Computed values

CdHgZn2Te4 (space group P-42m) by HSE06 => highest zone-centre vibration of the computed cell 167.2 cm⁻¹
B<sub>4</sub>AsP<sub>3</sub> (space group Cm, #8) by HSE06 => highest zone-centre vibration of the computed cell 813.4 cm⁻¹, energy of mixing from BAs and BP in the P63mc structure 13.51 meV/atom
CaZnSiTe<sub>4</sub> (space group I-4, #82) by SevenNet-0 (machine-learned potential) => highest zone-centre vibration of the computed cell 350.6 cm⁻¹
RbNa<sub>2</sub>CuS<sub>2</sub> (space group I4/mmm, #139) by PBEsol => highest zone-centre vibration of the computed cell 437.9 cm⁻¹
Ca<sub>7</sub>MgSi<sub>4</sub> (space group P-43m, #215) by r2SCAN => highest zone-centre vibration of the computed cell 261.4 cm⁻¹, energy of mixing from Mg2Si and Ca2Si in the Fm-3m structure 19.49 meV/atom
InCl<sub>2</sub>Br (space group Cm, #8) by HSE06+D3 => highest zone-centre vibration of the computed cell 273.8 cm⁻¹
Ni<sub>2</sub>Li (space group P-3m1, #164) by PET-OMat-S (machine-learned potential) => highest zone-centre vibration of the computed cell 562.6 cm⁻¹
CsGeFBr<sub>2</sub> (space group P2<sub>1</sub>/m, #11) by r2SCAN (remark: doubtful: two programs disagree under PBEsol) => highest zone-centre vibration of the computed cell 514.4 cm⁻¹
Hf<sub>2</sub>Nb<sub>3</sub>Mo (space group Cmmm, #65) by SevenNet-0 (machine-learned potential) => highest zone-centre vibration of the computed cell 144.3 cm⁻¹, energy of mixing from Hf5Mo and Nb5Mo in the Cmmm structure 52.31 meV/atom
Hf<sub>2</sub>TaNb<sub>5</sub>S<sub>12</sub> (space group P1, #1) by r2SCAN => highest zone-centre vibration of the computed cell 424.2 cm⁻¹
CdAgScTe<sub>3</sub> (space group P1, #1) by PBEsol => highest zone-centre vibration of the computed cell 247.5 cm⁻¹
BeZn<sub>3</sub>Te<sub>4</sub> (space group P-43m, #215) by PBEsol => highest zone-centre vibration of the computed cell 426.5 cm⁻¹, energy of mixing from ZnTe and BeTe in the F-43m structure 11.89 meV/atom